HSE06 (partly with r2SCAN force constants) + T-matrix and Boltzmann transport run on diamond-cubic Ge (Fd-3m), interstitial Cr, charge +1, 5 unpaired electrons, no free-carrier scattering, 1e20 defects/cm³, 300 K, relaxation-time approximation (remark: the same calculation in r2SCAN missed its lab check on dopants that give free carriers; leaves out scattering by the defect's spin or reorientation) finished: phonon frequency (below which 50% of the heat is carried) = 1.1 THz, phonon mean free path (below which 50% of the heat is carried) = 910 nm
PBEsol (partly with r2SCAN force constants) + T-matrix and Boltzmann transport run on 4H-SiC (P6₃mc, #186), Cl interstitial (Clᵢ), 4H polytype, +1 charge state, defect concentration 1×10²⁰ cm⁻³, free-carrier scattering neglected, RTA at 300 K (remark: the same calculation in r2SCAN missed its lab check on dopants that give free carriers; the defect's scattering is probably a little low) finished: phonon frequency (below which 50% of the heat is carried) = 2.6 THz, phonon mean free path (below which 50% of the heat is carried) = 1300 nm
PBEsol (partly with r2SCAN force constants) + T-matrix and Boltzmann transport run on alpha-Ga₂O₃ (R3̄c, #167), F interstitial (Fᵢ), charge state -1, free-carrier scattering neglected, defect concentration 1 × 10²⁰ cm⁻³, T = 300 K, RTA (remark: the same calculation in r2SCAN missed its lab check on dopants that give free carriers; the defect's scattering is probably a little low) finished: phonon frequency (below which 50% of the heat is carried) = 2.4 THz, phonon mean free path (below which 50% of the heat is carried) = 65 nm
PBEsol (partly with r2SCAN force constants) + T-matrix and Boltzmann transport run on wurtzite AlN (P63mc), Ag on Al's site, charge +1, 3 unpaired electrons, no free-carrier scattering, 1e20 defects/cm³, 300 K, relaxation-time approximation (remark: the same calculation in r2SCAN missed its lab check on dopants that give free carriers; the defect's scattering is probably a little low; leaves out scattering by the defect's spin or reorientation; from a small supercell, whose images affect the defect strongly) finished: phonon frequency (below which 50% of the heat is carried) = 5.8 THz, phonon mean free path (below which 50% of the heat is carried) = 64 nm